First-principles data

Task: estimate the r²SCAN+U result for Sr2W3O10 (C2/m).
Answer: maximum spin moment within an atomic sphere 0.39 μB

Task: estimate the r²SCAN+rVV10 result for K$_{2}$OsCOBr$_{5}$ (Pnma).
Answer: maximum spin moment within an atomic sphere 0.42 μB and energy of the most stable non-altermagnetic spin configuration with respect to the most stable altermagnetic one -3.3 meV per magnetic atom

Task: estimate the r²SCAN result for Hf2CoPt (Cmcm).
Answer: maximum spin moment within an atomic sphere 1.55 μB

Q: What does r²SCAN give for Ba$_{3}$CaIr$_{2}$O$_{9}$ (P-3m1)?
A: The maximum spin moment within an atomic sphere is 0.80 μB.

Q: What does r²SCAN+rVV10 give for Ru(HF2)F3 (C2/c)?
A: The maximum spin moment within an atomic sphere is 1.08 μB and the energy of the most stable non-altermagnetic spin configuration with respect to the most stable altermagnetic one is -0.4 meV per magnetic atom.

Task: estimate the r²SCAN result for CaCuF$_{5}$ (P2$_{1}$/c).
Answer: maximum spin moment within an atomic sphere 1.19 μB and energy of the most stable non-altermagnetic spin configuration with respect to the most stable altermagnetic one -0.5 meV per magnetic atom

Task: estimate the r²SCAN result for LiPdIrF$_{6}$ (P-31c).
Answer: maximum spin moment within an atomic sphere 1.35 μB, mean spin-splitting energy over the uppermost 1 eV of the occupied bands 0.011 eV, mean spin splitting ⟨ΔE$_{s}$⟩ of the empty bands (lowest 1 eV) 0.004 eV and energy of the most stable non-altermagnetic spin configuration with respect to the most stable altermagnetic one 6.6 meV per magnetic atom

Task: estimate the r²SCAN result for Rb$_{2}$ReF$_{7}$ (C2/c).
Answer: maximum spin moment within an atomic sphere 0.98 μB

Q: What does r²SCAN give for CuCrZrSe4 (Imma)?
A: The maximum spin moment within an atomic sphere is 2.95 μB and the energy of the most stable non-altermagnetic spin configuration with respect to the most stable altermagnetic one is -34 meV per magnetic atom.

Task: estimate the r²SCAN result for Ti3TaFe (C2/m).
Answer: maximum spin moment within an atomic sphere 1.25 μB

Q: What does r²SCAN give for Ca2CoCu3Ge4 (P-4m2)?
A: The maximum spin moment within an atomic sphere is 1.69 μB.

Q: What does r²SCAN give for Sc2MnC3 (Pbam)?
A: The maximum spin moment within an atomic sphere is 2.19 μB and the energy of the most stable non-altermagnetic spin configuration with respect to the most stable altermagnetic one is -46 meV per magnetic atom.